{"compound": "Sr₁₀N₄SeS₃", "space_group": "No. 1", "system": "-3% biaxial (010) strain at constant perpendicular cell length", "method": "DFT (PBEsol)", "hole mass (harmonic mean over directions) [m_e]": 1.750, "energy relative to the unstrained cell [meV/atom]": 18.62, "mean in-plane stress, positive in tension [GPa]": -4.274}
{"compound": "NiWO₄", "space_group": "No. 13", "system": "uniaxial strain ε = +3% along [010]", "method": "r2SCAN meta-GGA", "remark": "doubtful", "hole mass (harmonic mean over directions) [m_e]": 2.210}
{"compound": "LaYSi2O7", "space_group": "C2/c", "system": "C2 order with 33% unlike pairs", "method": "WC", "remark": "doubtful", "hole mass (harmonic mean over directions) [m_e]": 2.173}
{"compound": "Cs3NaSe4", "space_group": "Immm", "method": "MS2", "hole mass (harmonic mean over directions) [m_e]": 1.235}
{"compound": "Sn2BiNbO6", "space_group": "R3", "system": "+3% uniaxial strain along [11-20]", "method": "rev-vdW-DF2", "hole mass (harmonic mean over directions) [m_e]": 0.695, "energy relative to the unstrained cell [meV/atom]": 4.885, "uniaxial stress, positive in tension [GPa]": 3.034}
{"compound": "Mg₂CdSn₃O₆", "space_group": "No. 8", "method": "MGGAC", "hole mass (harmonic mean over directions) [m_e]": 0.893}
{"compound": "MgHg₂S₃", "space_group": "No. 8", "system": "Cm ordered phase", "method": "LAK", "hole mass (harmonic mean over directions) [m_e]": 0.334}
{"compound": "CoRh₃As₄P₄", "space_group": "No. 1", "method": "r2SCAN meta-GGA", "hole mass (harmonic mean over directions) [m_e]": 0.261}
{"compound": "COTe", "space_group": "R3m", "system": "+2% uniaxial strain along [11-20], other dimensions held", "method": "TASK", "remark": "doubtful", "hole mass (harmonic mean over directions) [m_e]": 2.206}
{"compound": "In₃GaTa₄O₁₆", "space_group": "No. 5", "method": "MS2", "hole mass (harmonic mean over directions) [m_e]": 2.125}
{"compound": "C₆Cl₂N₂S₄", "space_group": "No. 14", "system": "pressure: 6 GPa", "method": "r2SCAN+D4", "remark": "doubtful", "hole mass (harmonic mean over directions) [m_e]": 1.194}
{"compound": "Sb₂O₃", "space_group": "No. 186", "system": "pressure: 8 GPa", "method": "DFT (PBEsol)", "hole mass (harmonic mean over directions) [m_e]": 0.732}
{"compound": "elpasolite Cs₂NaYBr₆", "method": "DFT (PBEsol)", "remark": "doubtful", "hole mass (harmonic mean over directions) [m_e]": 1.309}
{"compound": "CaMgTi4O10", "space_group": "Amm2", "method": "DFT (PBEsol)", "hole mass (harmonic mean over directions) [m_e]": 2.233}
{"compound": "SnTiBr₆", "space_group": "No. 12", "method": "r2SCAN+D3(BJ)", "remark": "doubtful", "hole mass (harmonic mean over directions) [m_e]": 0.297}
{"compound": "Pb₃SSeTe", "space_group": "No. 156", "method": "WC", "remark": "doubtful", "hole mass (harmonic mean over directions) [m_e]": 0.116}
{"compound": "BaSrZrS4", "space_group": "I4mm", "method": "DFT (PBEsol)", "hole mass (harmonic mean over directions) [m_e]": 0.816}
{"compound": "Zr₃TiO₈", "space_group": "No. 121", "system": "+0.8% isotropic strain within the (001) plane", "method": "r2SCAN meta-GGA", "remark": "doubtful", "hole mass (harmonic mean over directions) [m_e]": 1.741}
{"compound": "Sr₂TeCl₂", "space_group": "No. 164", "system": "fixed Ca₂TeCl₂ cell", "method": "HSE06+D3(BJ)", "remark": "doubtful", "hole mass (harmonic mean over directions) [m_e]": 0.657}
{"compound": "C₁₀H₄N₂S₂", "space_group": "No. 14", "method": "r2SCAN+rVV10", "hole mass (harmonic mean over directions) [m_e]": 2.653}
{"compound": "MgZnO₂", "space_group": "No. 8", "method": "DFT (PBEsol)", "remark": "doubtful", "hole mass (harmonic mean over directions) [m_e]": 0.891}
{"compound": "LaRhH₆", "space_group": "No. 166", "method": "vdW-DF3-opt1", "hole mass (harmonic mean over directions) [m_e]": 0.396}
{"compound": "gamma-Si3N4", "space_group": "Fd-3m", "system": "-1.6% uniaxial strain along [110]", "method": "r2SCAN meta-GGA", "remark": "doubtful", "hole mass (harmonic mean over directions) [m_e]": 0.737}
{"compound": "Ca₄ZnO₅", "space_group": "No. 79", "method": "AM05", "remark": "doubtful", "hole mass (harmonic mean over directions) [m_e]": 2.155}